DFT results

1. barium zirconate (space group #140), substitutional Dy on the Ba site (DyBa), in the growth regime where the defect forms most readily: r²SCAN with HSE06 band edges (remark: further charges may be stable) defect formation energy with EF halfway between the VBM and CBM -0.36 eV
2. C4H8Li2O8(1-11) (space group #2), terminated by H (out of C2H3), with HO, HO, O, C2H2 (out of C2H3) and H beneath: r²SCAN+rVV10 surface energy σ 0.34 J/m2
3. MgIn2S4 (space group Fd-3m), Co on Mg's site: r²SCAN with HSE06 band edges (2+/+) level relative to the valence band maximum 0.39 eV, (2+/+) level's depth below the conduction band minimum 2.36 eV, (+/0) level relative to the valence band maximum 0.63 eV, donor ionization energy (+/0) 2.12 eV, acceptor ionization energy (0/-) 2.42 eV, (0/-) level's depth below the conduction band minimum 0.33 eV
4. Cs2Sn(NH2)6 (space group #147), electron trapped by its own lattice distortion: r²SCAN+rVV10 (remark: no self-trapped carrier was found) energy gain upon self-trapping 0.00 eV
5. HgIn (space group R-3m), (10-11) surface, ending in half a plane of In over Hg: r2SCAN surface energy σ 0.44 J/m2
6. Cd4BeSe5 (space group #82), substitutional vanadium on the Cd site: r²SCAN+rVV10 with HSE06 band edges (+/0) level relative to the valence band maximum 1.36 eV, donor ionization energy (+/0) 0.61 eV
7. CoSn(BO3)2 (space group R-3), (0001) surface, ending in half a plane of Co over BO3, from the bulk band edges: r²SCAN+U ionization potential 5.85 eV
8. Ca2V2O7 (space group C2/m), (001) surface, ending in half a plane of Ca over 2 O, from the bulk band edges: r2SCAN ionization potential 7.94 eV
9. 4H-silicon carbide, substitutional Mo on the C site (MoC), Wyck. 2b, frac. coords. 1/3 2/3 0.44: HSE06 (remark: further charges may be stable) zero-phonon line energy E_ZPL for capture of a hole by the defect with charge 0 1.71 eV, reorganisation energy λ for hole capture by a centre of charge 0 0.30 eV, average phonon energy for hole capture in charge state 0 75 meV, lower bound on the Huang–Rhys factor S for hole capture in charge state 0 3.9, classical hole capture barrier (q = 0) 1.67 eV, PL band maximum ħω_max for radiative capture of a VBM hole in charge state 0 1.41 eV
10. Al2O3 (space group Pna21), (110) surface, ending in AlO (out of Al5O8) over Al4O7 (out of Al5O8) and Al6O8, from the bulk band edges: HSE06 ionization potential 8.06 eV
11. tetragonal double perovskite Sr2GaSbO6, vacant O site (VO), reduced coordinates (0, 0, 0.25), position 4e: r²SCAN with HSE06 band edges (remark: further charges may be stable) number of unpaired electrons (q = +2) 0.00, number of unpaired electrons (q = +1) 1, number of unpaired electrons (q = 0) 0.00
12. BaCr2As2 (space group I4/mmm), (101) surface, ending in half a plane of Ba over Cr: r2SCAN direction-averaged surface stress (tensile positive) 0.1 N/m